DFT results

Task: estimate the PBE+U result for ZnFeCoO4 (P4122).
Answer: ΔE_f -1.62 eV atom⁻¹

Q: What does GGA-PBEsol give for o-phosphorus pentoxide?
A: The ΔE_f is -2.04 eV atom⁻¹.
As measured, P2O5 (Fdd2) has a formation enthalpy of -2.292 eV/atom (orthorhombic, 298 K).

Task: estimate the MS2 result for an atomically thin sheet of SnSSe.
Answer: ΔE_f -0.45 eV atom⁻¹

Q: What does r²SCAN give for InS (indium monosulfide) (#140)?
A: The ΔE_f is -0.58 eV atom⁻¹.
Measurements on InS (Pnnm) find a formation enthalpy of -33 kcal/mol (298 K).

Q: What does PET-OMat-S (machine-learned potential) give for an atomically thin sheet of GeSb2Te4 (GST124)?
A: The ΔE_f is -0.10 eV atom⁻¹.

Q: What does vdW-DF-C09 give for Mo3Ti3C2N4 (#164) (remark: doubtful: it includes the strain energy of another functional's geometry)?
A: The ΔE_f is -0.94 eV atom⁻¹.

Q: What does GGA-PBE give for SiGe (#6)?
A: The ΔE_f is 0.03 eV atom⁻¹.

Q: What does BLYP give for SnTiCa2O6 (#38)?
A: The ΔE_f is -2.73 eV atom⁻¹.

Q: What does revTPSS give for W3SnS7Se (#156) (remark: doubtful: it includes the strain energy of another functional's geometry)?
A: The ΔE_f is -0.55 eV atom⁻¹.

Task: estimate the GGA-PBE result for Sn3Cu5 (#187).
Answer: ΔE_f 0.13 eV atom⁻¹

Task: estimate the PBE+D3(BJ) result for In2B2N3P (#156).
Answer: ΔE_f 0.29 eV atom⁻¹

Q: What does GGA-PBEsol give for NiCo3Fe4 (#123) (remark: doubtful: it includes the strain energy of another functional's geometry)?
A: The ΔE_f is 0.01 eV atom⁻¹.

Task: estimate the GGA-PBEsol result for CuSrOTe (#63).
Answer: ΔE_f -1.10 eV atom⁻¹

Task: estimate the PET-OMAD-S (machine-learned potential) result for BiGaMo6 (#200).
Answer: ΔE_f 0.13 eV atom⁻¹

Task: estimate the GGA-PBE result for Zn4GeSi3P8 (#81).
Answer: ΔE_f -0.31 eV atom⁻¹

Task: estimate the optB86b-vdW result for Pt2S2SeTe (#156) (remark: doubtful: it includes the strain energy of another functional's geometry).
Answer: ΔE_f 0.01 eV atom⁻¹

Task: estimate the GGA-PBEsol result for HgCu2Br4 (#121).
Answer: ΔE_f -0.45 eV atom⁻¹

Q: What does LAK give for Zn2SrBaGe2 (#187) (remark: doubtful: it includes the strain energy of another functional's geometry)?
A: The ΔE_f is -0.51 eV atom⁻¹.

Task: estimate the AM05 result for BiGaInCl (#186) (remark: doubtful: it includes the strain energy of another functional's geometry).
Answer: ΔE_f -0.26 eV atom⁻¹

Task: estimate the GGA-PBE result for Ti4LiKO8 (#216).
Answer: ΔE_f -2.69 eV atom⁻¹

Q: What does GGA-PBEsol give for CaBe2Ge2-type Pt2SrAs2 (remark: doubtful: it includes the strain energy of another functional's geometry)?
A: The ΔE_f is -0.76 eV atom⁻¹.

Q: What does MACE-MPA-0 (machine-learned potential) give for Sn2Ag5Zr (#25)?
A: The ΔE_f is -0.06 eV atom⁻¹.

Q: What does r²SCAN give for WVO5 (#107)?
A: The ΔE_f is -2.23 eV atom⁻¹.

Q: What does SCAN give for MoSiC2 (#115)?
A: The ΔE_f is 0.43 eV atom⁻¹.